Calculated properties

At the r2SCAN meta-GGA level, an O atom (bonded to 1 In and 3 Zn; 3.25 Å from the defect) at an O vacancy with two H 4.3 Å away (charge 0; as two H on metals; the missing O was bonded to 4 In; the metals nearest to the vacant site are In at 2.2 Å, In at 2.7 Å, In at 2.7 Å, In at 2.9 Å and Zn at 3.0 Å) in amorphous In-Zn oxide (In:Zn = 1:2) (remark: such values missed their lab check; a learned potential made the glass; includes a lasting rearrangement of the glass) shows a C_Q (e²qQ/h) of ¹⁷O of -2.59 MHz and an asymmetry η_Q of the quadrupole coupling tensor of 0.49. At the LAK on r2SCAN geometries level, an O atom (bonded to 4 In; 2.78 Å from the defect) at an O vacancy holding one H (charge +1; as H on metal; the missing O was bonded to 4 In; nearest metals In at 2.2 Å, In at 2.3 Å, In at 2.3 Å, In at 2.6 Å and In at 3.9 Å) in amorphous form of In2O3 (remark: such values missed their lab check; a learned potential made the glass; the sign means little, as η is near 1) shows a C_Q (e²qQ/h) of ¹⁷O of 1.72 MHz. At the LAK on r2SCAN geometries level, an O atom (bonded to 1 In, 1 Ga and 2 Zn; 3.18 Å from the defect) at an O vacancy with one H 4.6 Å away (charge +1; as H on metal; the missing O was bonded to 1 In and 3 Zn; the metals nearest to the vacant site are Zn at 1.9 Å, Zn at 2.3 Å, In at 2.6 Å, Zn at 2.9 Å and Ga at 3.2 Å) in InGaZnO4 quenched into the amorphous state at 270 K ps⁻¹ (remark: such values missed their lab check; a learned potential made the glass; includes a lasting rearrangement of the glass) shows a C_Q (e²qQ/h) of ¹⁷O of 2.49 MHz. At the LAK on r2SCAN geometries level, an O atom (bonded to 1 Ga and 2 Zn; 2.54 Å from the defect) at interstitial H (charge -1; as H on metal; nearest metals Zn at 1.6 Å, Zn at 1.7 Å, Zn at 2.8 Å, Zn at 3.1 Å and Zn at 3.2 Å) in amorphous GaZnO_x (Ga/Zn = 1/5) (remark: such values missed their lab check; a learned potential made the glass; usually not the lowest form at this charge; includes a lasting rearrangement of the glass; the sign means little, as η is near 1) shows a C_Q (e²qQ/h) of ¹⁷O of -4.03 MHz. According to r2SCAN meta-GGA, an O atom (bonded to 1 In and 2 Ga at 1.82 to 2.10 Å) (the lower in coupling of 2 such) in amorphous indium gallium zinc oxide with an atomic ratio of In:Ga:Zn = 1:4:1 (pristine, quenched model 4) (remark: such values missed their lab check; a learned potential made the glass) has a C_Q (e²qQ/h) of ¹⁷O of 4.33 MHz and an asymmetry η_Q of the quadrupole coupling tensor of 0.85. At the LAK on r2SCAN geometries level, an O atom (neighbours Ga at 1.98 Å (which has 4 O), Ga at 2.16 Å (6 O), In at 2.19 Å (6 O), In at 2.24 Å (5 O); 2.29 Å from the defect) at an O vacancy holding one H (charge +1; as H on metal; the missing O was bonded to 1 In and 2 Ga; nearest metals Ga at 1.8 Å, Ga at 2.0 Å, In at 2.6 Å, In at 3.3 Å and In at 3.3 Å) in amorphous InGaO_x (In/Ga = 2/1) (remark: such values missed their lab check; a learned potential made the glass) shows a C_Q (e²qQ/h) of ¹⁷O of 1.42 MHz and an asymmetry η_Q of the quadrupole coupling tensor of 0.67. According to r2SCAN meta-GGA, an O atom (bonded to 2 In, 1 Ga and 1 Zn; 2.76 Å from the defect) at an O vacancy with one H 2.8 Å away (charge -1; as H on metal; the missing O was bonded to 1 In, 1 Ga and 2 Zn; the metals nearest to the vacant site are Ga at 1.5 Å, In at 1.8 Å, Zn at 2.7 Å, Zn at 2.9 Å and Zn at 3.0 Å) in amorphous indium gallium zinc oxide with an atomic ratio of In:Ga:Zn = 3:1:2 (remark: such values missed their lab check; a learned potential made the glass; it may ionize in a larger cell; metals trap two of the electrons, and in HSE06 such forms are almost never as stable as charge +1) has a C_Q (e²qQ/h) of ¹⁷O of 3.20 MHz and an asymmetry η_Q of the quadrupole coupling tensor of 0.29. According to HSE06 on r2SCAN geometries, an O atom (of a hydroxyl; neighbours Zn at 1.99 Å (which has 4 O), Zn at 2.01 Å (4 O), Zn at 2.18 Å (3 O); H at 0.992 Å; 0.99 Å from the defect) at interstitial H (charge -1; as a hydroxyl; nearest metals Zn at 2.3 Å, Zn at 2.5 Å, Zn at 2.6 Å, Zn at 2.6 Å and Ga at 2.8 Å) in amorphous GaZnO_x (Ga/Zn = 1/1) (remark: such values missed their lab check; a learned potential made the glass; metals trap two of the electrons; the sign means little, as η is near 1) has a C_Q (e²qQ/h) of ¹⁷O of 4.42 MHz and an asymmetry η_Q of the quadrupole coupling tensor of 0.93. At the HSE06 on r2SCAN geometries level, an O atom (bonded to 1 Ga and 3 Zn; 2.73 Å from the defect) at interstitial H (charge -1; as H on metal; nearest metals Zn at 1.6 Å, Zn at 1.7 Å, Zn at 2.3 Å, Zn at 2.5 Å and Ga at 2.9 Å) in amorphous GaZnO_x (Ga/Zn = 1/2) (remark: such values missed their lab check; a learned potential made the glass; usually not the lowest form at this charge) shows a C_Q (e²qQ/h) of ¹⁷O of -3.02 MHz. At the HSE06 on r2SCAN geometries level, an O atom (bonded to 1 In and 2 Ga at 1.84 to 2.05 Å) in amorphous InGaO_x (In/Ga = 1/1) (pristine, quenched model 8) (remark: such values missed their lab check; a learned potential made the glass) shows a C_Q (e²qQ/h) of ¹⁷O of 5.56 MHz. According to r2SCAN meta-GGA, an O atom (bonded to 3 In and 1 Zn; 2.86 Å from the defect) at an O vacancy (charge +2; the missing O was bonded to 3 In and 1 Ga; nearest metals In at 2.2 Å, In at 2.3 Å, In at 2.5 Å, Ga at 2.6 Å and Ga at 3.1 Å) in amorphous indium gallium zinc oxide with an atomic ratio of In:Ga:Zn = 2:1:3 (remark: such values missed their lab check; a learned potential made the glass) has a C_Q (e²qQ/h) of ¹⁷O of 4.42 MHz and an asymmetry η_Q of the quadrupole coupling tensor of 0.07. According to HSE06 on r2SCAN geometries, an O atom (bonded to 1 In and 3 Zn; 3.27 Å from the defect) at an O vacancy holding two H (charge +2; as one H on metal and a hydroxyl; the missing O was bonded to 2 In, 1 Ga and 1 Zn; nearest metals Zn at 2.0 Å, In at 2.2 Å, In at 2.3 Å, Ga at 2.5 Å and In at 3.4 Å) in amorphous indium gallium zinc oxide with an atomic ratio of In:Ga:Zn = 1:2:1 (remark: such values missed their lab check; a learned potential made the glass) has a C_Q (e²qQ/h) of ¹⁷O of -2.53 MHz.